DFT results

Within GGA-PBEsol, Pt3Cd intermetallic (Cmmm, #65) is found to have a density of states within about 0.2 eV of the Fermi level of 0.760 states/eV per atom, a mean Fermi velocity of 4.929 10⁵ m/s, a Drude plasma energy (mean over directions) of 6.701 eV and a resistivity times mean free path, ρλ (mean over directions) of 6.798 10⁻¹⁶ Ω m².

monteponite (cadmium monoxide) (biaxially strained by +0.8% in the (001) plane) was studied in TM, where its density of states within about 0.2 eV of the Fermi level equals 0.222 states/eV per atom, its mean Fermi velocity equals 2.138 10⁵ m/s, its energy relative to the unstrained cell equals 1.118 meV/atom and its mean in-plane stress, positive in tension equals 1.822 GPa.